{"compound": "gaseous Pt(CO)2(PMe3)", "system": "name: dicarbonyl(trimethylphosphine)platinum", "method": "binary-encounter-Bethe (BEB) theory on G0W0 levels//ωB97X-D3(BJ)", "remark": "not checked against measurements", "total electron-impact ionization cross section Q_ion(50 eV) [Å²]": 25.6, "total electron-impact ionization cross section Q_ion(70 eV) [Å²]": 27.1, "total electron-impact ionization cross section Q_ion(100 eV) [Å²]": 26.4, "total electron-impact ionization cross section Q_ion(200 eV) [Å²]": 21.1, "total electron-impact ionization cross section Q_ion(500 eV) [Å²]": 12.5, "total electron-impact ionization cross section Q_ion(1000 eV) [Å²]": 7.62}
{"compound": "gaseous Mo(MeCp)(CO)2(NO)", "system": "name: dicarbonyl(methylcyclopentadienyl)(nitrosyl)molybdenum", "method": "binary-encounter-Bethe (BEB) theory on G0W0 levels//ωB97X-D3(BJ)", "remark": "not checked against measurements", "total electron-impact ionization cross section Q_ion(50 eV) [Å²]": 27.5, "total electron-impact ionization cross section Q_ion(70 eV) [Å²]": 29.5, "total electron-impact ionization cross section Q_ion(100 eV) [Å²]": 29.1, "total electron-impact ionization cross section Q_ion(200 eV) [Å²]": 23.7, "total electron-impact ionization cross section Q_ion(500 eV) [Å²]": 14.2, "total electron-impact ionization cross section Q_ion(1000 eV) [Å²]": 8.67}